Calculated properties

DFT (r2SCAN) run on Hf on Si's site near the interface of SiO2 on Si(001) (model 3), 1.7 Å into the amorphous SiO2 from interface 2, at a site bonded to 4 O (remark: one site in one model; shallow levels aren't counted) finished: Fermi-level-independent charge state within the band gap of Si = 0.00 e